Computed values

At the r2SCAN+rVV10 level, AsH3 adsorbed on bare cubic TaN(100), distorted (coverage 0.65 per nm², intact) (remark: the thin slab distorts; the surface is metastable, as it has a lower form; at best metastable, as a reacted form is lower in r2SCAN+rVV10) shows a deformation energy of the surface of 0.14 eV, a deformation energy of the adsorbate of 0.06 eV, an interaction energy of the deformed adsorbate and surface of -0.98 eV, a nonlocal dispersion term of the adsorption energy of -0.26 eV, a zero-point energy change on adsorption of 0.05 eV and a highest harmonic wavenumber of the adsorbate of 2214 cm-1. According to RPBE//rev-vdW-DF2, the Mo(NH2)(HF) adsorbate on the mixed molybdenum/nitrogen termination of beta-Mo2N(001) (remark: the same calculation in rev-vdW-DF2 missed its lab check; some starts fell apart, so it may be short-lived) has a formation energy (against Mo(s), HF(g), NH3(g) and H2(g)) of 0.76 eV. At the rev-vdW-DF2 level, CH3C(CH3)O on N/Ti-terminated TiN(100) (remark: this method missed its lab check on binding energies) shows a harmonic free energy of adsorption at 10 Pa (200 °C) of 0.44 eV, a harmonic free energy of adsorption at 10 Pa (300 °C) of 0.72 eV and a harmonic free energy of adsorption at 10 Pa (400 °C) of 1.01 eV. At the rev-vdW-DF2 on r2SCAN+rVV10 geometries level, one tungsten atom on an unsupported, defect-free monolayer of 1H-WSe2 (remark: the same calculation in r2SCAN+rVV10 missed its lab check) shows an energy relative to the free atom (at the transition state for passing through) of -1.31 eV. At the PBE0-D3(BJ)//ωB97X-D3(BJ) level, the gas-phase dissociative electron attachment e⁻ + SiH2(nBu) → SiH2 + nBu⁻ (remark: not checked against measurements) shows a thermochemical threshold energy at 0 K of 2.92 eV. According to harmonic transition-state theory on rev-vdW-DF2, the reaction CCCC* → CCC* + C* on Al-terminated Al3Ti(110) (remark: this method missed its lab check on barriers; the surface itself rearranges) has a log10 of the forward rate constant in s⁻¹ (200 °C) of 6.8, a log10 of the forward rate constant in s⁻¹ (300 °C) of 7.9, a log10 of the forward rate constant in s⁻¹ (400 °C) of 8.7 and a log10 of the backward rate constant in s⁻¹ (300 °C, per site at unit coverages) of 2.4. According to DFT-PBEsol, Er-substituted m-phase Hf0.5Zr0.5O2 (P21/c) with an Er cation fraction of 6.25% and a compensating O-vacancy fraction of 1.56% (Hf15Zr15Er2O63 SQS supercell, one configuration, matched to the polar phase's (111) plane at 0% biaxial strain, own lowest-energy orientation) (remark: not checked against measurements; the monoclinic phase is strongly distorted) has a mean static permittivity (at fixed strain) of 25.1, a static permittivity normal to the film (at fixed strain, with its long axis at about 55° to the film's normal, its twofold axis at about 55° to the film's normal and the normal within its acute angle) of 23.6, a mean optical permittivity of 5.05, a lowest principal static permittivity (at fixed strain) of 17.9, a middle principal static permittivity (at fixed strain) of 24.0 and a highest principal static permittivity (at fixed strain) of 33.5. According to r2SCAN with HSE06 band edges, Na on Ta's site in ferroelectric LiTaO3 [R3c] (remark: such peaks were too low in GaN) has an emission peak if radiative (electron capture at charge -1) of 1.43 eV. At the RPBE level, Al in hcp Ru at the symmetric tilt grain boundary with boundary plane (11-24) and rotation axis [1-100] (1 solute atom per 0.65 nm²) (remark: only its sign in r2SCAN was checked against measurements) shows a Rice-Wang change in the work of separation per solute atom (negative if embrittling) (solute at its most stable site on either fracture surface) of -0.78 eV. At the DFT (r2SCAN) level, an O atom (bonded to 3 In; to 3 In and 1 Ga without the defect; 2.59 Å from the defect) at interstitial H (charge -1; as a hydroxyl; nearest metals Ga at 2.4 Å, Ga at 2.5 Å, In at 2.7 Å, In at 2.7 Å and Ga at 2.7 Å) in In-Ga-O in the amorphous phase (In:Ga at. ratio 1:1) (remark: such values missed their lab check; a learned potential made the glass; metals trap two of the electrons, and in HSE06 such forms are almost never as stable as charge +1; includes a lasting rearrangement of the glass) shows a quadrupole coupling C_Q of ¹⁷O of 3.74 MHz and a field-gradient asymmetry η of 0.38. At the PBE0-D3(BJ) level, the gas-phase reaction Ir(EtCp)(chd) → Ir(EtCp) + chd (chd: 1,3-cyclohexadiene) (remark: not checked against measurements) shows a reaction enthalpy at 298 K of 463.8 kJ/mol and a reaction entropy at 298 K and 1 bar of 228 J/(mol K). According to PBEsol on r2SCAN geometries, the model's 40 Ti atoms bonded to six N in the electrode in a stack of orthorhombic-phase Hf0.5Zr0.5O2 with TiN(111) top and bottom electrodes and 5.6 O atoms added per nm² (remark: atoms' shifts narrowly missed their lab check; one small model of the interface; the oxide has a head-to-head domain wall) has a mean initial-state Ti 2p binding-energy shift (relative to the mean line inside the electrode) of 0.00 eV, a lowest initial-state Ti 2p binding-energy shift (relative to the mean line inside the electrode) of -0.05 eV and a highest initial-state Ti 2p binding-energy shift (relative to the mean line inside the electrode) of 0.08 eV. According to r2SCAN on HSE06 geometries, an O monovacancy in hexagonal La2O3 [P-3m1, trigonal] (charge -2, spin 1, on the O site with 4 La at a mean 2.39 Å, about C3v symmetry, nucleus: O with 4 La at 2.31 to 2.44 Å, 2.42 Å from the atom with the most spin, mean of 3 alike) has a quadrupole coupling eQVzz/h of ¹⁷O of 1.11 MHz and a net spin on the atom (in its Voronoi cell) of 0.128 electrons. At the PBEsol ΔSCF on HSE06 geometries level, a Ga atom (bonded to 3 N at 1.92 to 1.98 Å; 1.8 Å from the defect's centre; 0.8 Å into the GaN from the interface at the Ga face (0001) of GaN) at an N vacancy (charge 0; spin moment 1 μB; 1.4 Å into the GaN from the interface at the Ga face (0001) of GaN) in a stack of Si3N4/GaN (polar faces) (remark: atoms' shifts narrowly missed their lab check; one small model of the interface; the mean of any spin-split line; includes a move of the unpaired electrons, which photoemission may not show) shows a core-level Ga 2p binding-energy shift (relative to the same atom without the defect) of 0.00 eV. According to r2SCAN ΔSCF, an In atom (neighbours O at 2.10, 2.11, 2.12, 2.12 and 2.30 Å; nearest metal Zn at 2.93 Å) in amorphous InGaZnO4 of low density (5.53 g/cm³) (defect-free, quenched sample 7) (remark: not checked against measurements; a learned potential made the glass) has a core-level In 3d binding-energy shift (relative to its element's mean in the defect-free film) of 0.31 eV. At the r2SCAN+rVV10//PBE0-D3(BJ) level, the gas-phase reaction CH2CHCHCH2 → CH2CCCH2 + H2 (remark: the same calculation in ωB97M-V missed its lab check on main-group barriers) shows an activation enthalpy at 298 K (one step) of 451.3 kJ/mol. According to optB88-vdW//r2SCAN+rVV10, the reaction [C2H3O2]* + HfCp2Cl2 → Cl* + [C2H3O2]Hf(C5H5)2Cl* (HfCp2Cl2 = dichlorobis(cyclopentadienyl)hafnium) at a full inhibitor layer of acetic acid (bound by AcOH → C2H3O2* + ½ H2; 7.4 per nm²), less one molecule per cell, on bare (110) face of tungsten (A = 1.48 nm² per cell) (remark: not checked against measurements; a structure isn't fully relaxed; from a constrained structure, not a true saddle; the true top may be higher) has a transition-state energy (relative to the separated reactants) of 1.51 eV and an activation barrier (from the adsorbed state) of 2.07 eV. At the DFT-PBEsol level, the band of the C-H stretch of CH3 bonded to N (the highest in wavenumber of 3 such; 3 modes per cell) at the reacting site after the step N-H* + Hf(NMe2)4 → N-Hf(NMe2)3* + HNMe2 on β-Si3N4(0001) surface terminated with 6.0 NH2 and 6.0 NH per nm² (in-plane cell area of 1.5 nm²) (remark: not checked against measurements; the product may have lower forms) shows an infrared intensity (per cell, field normal to the surface) of 7.3 km/mol. At the r2SCAN+rVV10 level, gallium-doped wurtzite Al0.75Sc0.25N (16.7% of cation sites) ((0001) film, +2% biaxial strain, one Al28Sc12Ga8N48 SQS, single-domain) (remark: not checked against measurements) shows a piezoelectric constant e33 of 2.60 C/m², a piezoelectric constant e31 of -0.59 C/m², a piezoelectric constant e15 of -0.15 C/m² and a piezoelectric constant e31,f of a clamped film of -2.06 C/m². At the HSE06 ΔSCF on r2SCAN+rVV10 geometries level, an O atom (in Cl2HMoO2; bonded to Mo, and to Si and Ge of the surface) of reacted MoO2Cl2 (split into Cl2MoO (on Ge and H) and O (on Ge and Si)) on Si0.5Ge0.5(100) with all dimers as OH–Si–Ge–H, alternating in orientation along the row (at a coverage of 0.82/nm²) (remark: not checked against measurements; one random arrangement of the alloy; other products may be lower) shows a core-level O 1s binding-energy shift (relative to O bonded to Mo in gaseous MoO2Cl2) of -2.75 eV. At the RPBE on rescaled r2SCAN geometries level, an isolated [110] wire in vacuum, 1.53 nm in diameter, of AlIr [Pm-3m, cubic] (58 atoms/cell, cell formula Al29Ir29) (remark: functionals differ widely on its moments; its moments gain little, and may vanish with more k-points) shows a density of states at the Fermi level of 0.605 states/(eV atom). At the HSE06 ΔSCF on r2SCAN+rVV10 geometries level, a surface Al atom (bonded to 4 O, and to N of the adsorbate; 1.7 Å below the adsorbate-free surface's top heavy atom) beside intact adsorbed SiMe3(NMe2) on amorphous Al2O3 with a surface OH density of 7.2 nm⁻² (at a coverage of 0.90/nm²) (remark: its lab check passed, but had no case like this; one small patch, and a learned potential made the glass; the surface is metastable, as it has a lower form) shows a core-level Al 2p3/2 binding-energy shift (relative to the substrate's own line) of 0.74 eV. At the ωB97X-D3(BJ) level, gaseous MoO2Cl(NH2)⁺ (doublet, cation of: amidochlorodioxomolybdenum) shows a Mo-O distance (center to ligand) of 1.645 Å, a Mo-Cl distance of 2.205 Å, a Mo-N distance of 2.146 Å, a Cl-Mo-N angle of 112 degrees, a Cl-Mo-O angle of 113 degrees and a N-Mo-O angle of 105 degrees. According to B3LYP-D4/C-PCM, the second transition state in the aqueous oxidation of the Si-Ge bond of SiH(OH)2-GeH3 (a cluster model of SiGe) by HO2⁻ (3 further explicit waters, etchant at 1 mol/L, multistep oxidation; at this point: Ge-O forms, Si-Ge breaks, O-O breaks and H transfer) has a Si-Ge distance (bond to the leaving group) of 2.607 Å and a magnitude of the imaginary frequency of 402 cm-1. At the ωB97M-V//ωB97X-D3(BJ) level, the gas-phase dissociative electron attachment e⁻ + InMe2(nPr) → InMe(nPr) + CH3⁻ (remark: not checked against measurements) shows a thermochemical threshold energy at 0 K of 2.68 eV. According to scalar-relativistic MP2, an isolated Xe⁰–Ta⁰ atom pair (pair energy minus the sum of the isolated-atom energies, lowest state found) (remark: not checked against measurements; lacks spin-orbit coupling, which matters here) has an interaction energy (2 Å apart) of 6.521 eV, an interaction energy (2.2 Å apart) of 2.929 eV, an interaction energy (2.4 Å apart) of 1.376 eV, an interaction energy (2.6 Å apart) of 0.662 eV, an interaction energy (2.8 Å apart) of 0.328 eV and an interaction energy (3 Å apart) of 0.160 eV. At the ωB97X-D3(BJ) level, gaseous NbF4Cl (name: chlorotetrafluoroniobium) shows a shortest Nb-F distance (center to ligand) of 1.835 Å, a longest Nb-F distance (center to ligand) of 1.864 Å, a Nb-Cl distance of 2.250 Å, a smallest Cl-Nb-F angle of 95 degrees, a largest Cl-Nb-F angle of 117 degrees and a smallest F-Nb-F angle of 88 degrees. At the CCSD(T) with measured sublimation enthalpies level, the reaction Rh(CH2CHCHCH2)Cp(g) + 19/2 O2(g) → Rh(s) + 9 CO2(g) + 9/2 H2(g) + H2O(g) shows a reaction enthalpy at 298 K of -41.99 eV. At the LAK on r2SCAN geometries level, an In atom (bonded to 5 O; 2.23 Å from the defect) at an O vacancy (charge +2; the missing O was bonded to 3 In and 1 Zn; nearest metals Zn at 2.1 Å, In at 2.2 Å, In at 2.8 Å, In at 2.9 Å and Ga at 3.1 Å) in amorphous In-Ga-Zn oxide (In:Ga:Zn = 2:1:1) (remark: such values missed their lab check, which had only other elements; a learned potential made the glass; includes a lasting rearrangement of the glass) shows a quadrupole coupling C_Q of ¹¹⁵In of 227 MHz. At the LAK on r2SCAN geometries level, a Ga atom (bonded to 4 O; 3.32 Å from the defect) at interstitial H (charge -1; as H on metal; nearest metals Ga at 1.5 Å, Ga at 3.0 Å, Ga at 3.1 Å, Ga at 3.1 Å and Ga at 3.2 Å) in amorphous Ga2O3 (remark: such values missed their lab check; a learned potential made the glass; usually not the lowest form at this charge) shows a quadrupole coupling C_Q of ⁷¹Ga of -14.0 MHz. According to RPBE//rev-vdW-DF2, adsorbed OH on the (111) surface of platinum (in-plane cell area 1.29 nm²) has a mean formation energy per adsorbate (17.1 per nm², against H2O(g) and H2(g)) of 1.36 eV. At the ωB97M-V//r2SCAN+rVV10 level, SiH2I2 adsorbate on Si(111) with a complete Si–CH3 termination layer (non-dissociative adsorption, θ = 0.87 nm⁻²) (remark: not checked against measurements) shows an adsorption energy (negative if bound) of -0.41 eV.